Task: estimate the SCAN result for ordered Sn0.25Ge0.25Si0.5O2 (P1) (remark: doubtful: it includes the strain energy of another functional's geometry).
Answer: ΔHf -2.33 eV/atom

Task: estimate the PBE result for ordered Ge0.5Si0.5O2 (P2_12_12).
Answer: ΔHf -2.04 eV/atom

Task: estimate the HSE06 result for a sheet of MgSn2GeO4 (remark: doubtful).
Answer: E_vac − E_CBM 2.52 eV

Q: What does PBE give for ordered Ba0.5Sr0.5Hf0.5Ti0.5O3 (Pmmm)?
A: The volume is 13.6 Å^3/atom.

Task: estimate the PBEsol result for the (11-20) face of L11 CoPt (5.3 Å film).
Answer: total magnetic moment per atom 1.16 μB/atom

Q: What does LDA give for a film with its surfaces parallel to the (001) planes of cobalt(II) oxide (about 12 Å thick, with Mg for the outermost Co)?
A: The DOS within ~0.2 eV of EF is 1.224 states/eV per atom, the spin polarization ratio near the Fermi energy is -68.22 % and the largest local magnetic moment (spin contribution) is 2.492 Bohr magnetons.

Task: estimate the PBE result for Hf2WTiC4 (C2/m).
Answer: minimum distance between any two atoms 2.190 Å

When MgO (Fm-3m) is measured, the electron affinity is 0.85 eV.
Q: What does r2SCAN+rVV10 give for the (110) face of rock-salt magnesium oxide (11.9 Å film)?
A: The E_vac − E_CBM is 2.20 eV.

Q: What does PBE give for the (010) face of ordered TaW0.5Mo0.5Si4 (Cmm2) (4.0 Å film)?
A: The WF is 4.45 eV.

Q: What does PBEsol give for a neutral Ti-on-Ta antisite in TiTaAl4 (Imma) (24-atom cell)?
A: The DOS within ~0.4 eV of EF is 0.478 states/eV per atom.

Q: What does r2SCAN give for I substituting for Te (next to 3 W) in NbWTe4 (P-6m2) (1 in 16) (remark: doubtful: it includes the strain energy of another functional's geometry)?
A: The ΔE_sub is 0.62 eV.

Task: estimate the AM05 result for the (001) face of osbornite (titanium nitride) (10.5 Å film).
Answer: DOS within ~0.2 eV of EF 0.404 states/eV per atom

Q: What does r2SCAN give for the (100) face of Al3NiRu (I4mm) (7.6 Å film)?
A: The E_surf is 2.48 J m⁻².

Task: estimate the r2SCAN result for the (110) face of Ir2MgSi (Fm-3m) (4.2 Å film).
Answer: average nearest-neighbor distance 2.526 Å, separation of the film's two opposite outermost atomic planes 3.140 Å and minimum distance between any two atoms 2.447 Å

Q: What does rev-vdW-DF2 give for a neutral H interstitial in ordered W0.25Mo0.75Se0.5Te1.5 (Pmm2) (24-atom cell)?
A: The maximum change in position of a host atom is 0.070 Å.

Q: What does rVV10 give for S10Sn4Ta (P-3m1)?
A: The lattice constant a is 3.674 Å and the c-axis lattice parameter is 29.35 Å.

Task: estimate the PBEsol result for the (11-20) face of ordered LiCl0.75Br0.25 (R-3m) (9.3 Å film).
Answer: E_vac − E_CBM 1.29 eV

Task: estimate the PBEsol result for the (001) face of B1 hafnium nitride (9.0 Å film).
Answer: DOS within ~0.2 eV of EF 0.435 states/eV per atom

Task: estimate the PBE+D3(BJ) result for a sheet of W2S3Se (P2/m) (2 layers).
Answer: average nearest-neighbor distance 2.428 Å, geometric thickness (center to center of the outermost atoms) 9.467 Å and average layer-to-layer distance 6.259 Å

Q: What does r2SCAN give for BaO6ScSrTa (F-43m)?
A: The volume is 13.7 Å^3/atom.

Q: What does PBE give for the (100) face of IrO4W (Cmmm) (6.5 Å film) (remark: doubtful: it includes the strain energy of another functional's geometry)?
A: The E_surf is 1.43 J m⁻².

Q: What does PBE+D3(BJ) give for a sheet of 1T-TiSe2 (P-3m1) (3 layers)?
A: The cleavage energy Ecl is 0.60 J m⁻².

Q: What does r2SCAN give for Al3GaAs2Sb2 (P3m1)?
A: The ΔHf is -0.36 eV/atom.

Task: estimate the PBE result for a neutral Se vacancy in a sheet of palladium selenite (20-atom cell, from the pure elements).
Answer: formation energy E_f 3.20 eV

Q: What does PBEsol give for Cu2InO4Sc (C2/m) (remark: doubtful: it includes the strain energy of another functional's geometry)?
A: The ΔHf is -1.75 eV/atom.

Task: estimate the PBE result for the (100) surface of YAgTe2 (P-421m) (10.4 Å film).
Answer: E_vac − E_CBM 4.54 eV

Task: estimate the PBEsol result for Ge3Si2Sn (P2).
Answer: lattice constant a 5.737 Å, b-axis lattice constant 5.747 Å and c-axis lattice parameter 9.030 Å

Q: What does PBEsol give for GdTl3 (Pm-3m)?
A: The mean magnitude of the group velocity on the Fermi surface is 6.982 10⁵ m/s and the largest local magnetic moment (spin contribution) is 7.186 Bohr magnetons.

Q: What does PBEsol give for Ge substituting for Al in KAlTe2 (I4/mcm) (under -2% of biaxial strain in the (001) plane, 1 in 8)?
A: The lattice constant a is 8.335 Å, the c-axis lattice parameter is 6.953 Å, the average bond length at the dopant site (4 nearest neighbors) is 2.743 Å and the relative change in mean atomic volume is 0.358 %.

Task: estimate the PET-MAD-S 1.6 (machine-learned potential) result for ordered Sc0.5Ga0.5N (C2/m).
Answer: ΔHf -1.18 eV/atom

Q: What does MACE-MPA-0+D3(BJ) (machine-learned potential) give for ordered Hf0.5Zr0.25Ti0.25O2 (Pmmm)?
A: The volume is 12.2 Å^3/atom.

As measured, Mn (I-43m) has a work function of 3.76 eV (photoelectric).
Task: estimate the r2SCAN result for the (001) face of manganese (Fm-3m) (13.8 Å film) (remark: doubtful).
Answer: WF 4.71 eV